First-principles data

[DFT (r2SCAN)] TiNi6Ge4 in P-6m2, No. 187: ΔH_f = -0.34 eV atom⁻¹
[DFT (PBEsol)] Fe2P in Pnma, No. 62: ΔH_f = -0.60 eV atom⁻¹; vs measured: Fe2P (P-62m): formation enthalpy = -38.3 kcal/mol (298 K)